Simulation summary

OH-terminated amorphous SiO$_2$ (4.1 OH nm⁻²), band of the Si-O stretch of OH bonded to Hf and Si (one mode per cell) at the reacting site after the step O-H* + (O)2Hf(NEtMe)2* → (O)3Hf(NEtMe)* + HNEtMe (earlier: Hf(NEtMe)4 binds at O-H and loses NEtMe as HNEtMe, then the grafted group loses NEtMe as HNEtMe to another O-H), lateral cell size 1.5 nm² / rev-vdW-DF2 (remark: one small patch, and a learned potential made the glass; the product may have lower forms) / d$_{avg}$ of the bonds involved in the stretching mode 1.670 angstrom